RPBE+D3 predicts that the AlInPAs(11-20) surface (R3m) (8.2 Å film) has an electron affinity of 3.82 eV.
PBE gives a Pt_Li center in rock-salt LiCl (1 in 16) (remark: doubtful: it includes the strain energy of another functional's geometry) a substitution energy of 5.82 eV.
HSEsol predicts that an ultrathin sheet of Ga2TeSe (remark: doubtful) has an ionization energy of 5.69 eV.
PBEsol predicts that the Nb2TaTiC4(110) surface (P4mm) (11.1 Å film) has a density of states within about 0.2 eV of the Fermi level of 0.404 states/eV per atom.
PBE+D3(BJ) gives an ultrathin sheet of BiSb3Se2Te4 (Pm) (1 layer) a calculated smallest direct gap of 1.017 eV.
PBEsol gives a (111) surface slab of Ga3Lu (about 10 Å thick) a work function of 3.97 eV.
LDA predicts that the L12 Cu3Au(111) surface (4.3 Å film) has a surface energy of 1.94 J/m2.
vdW-DF2 gives BaZnPF (P4/nmm) a calculated band gap of 0.38 eV.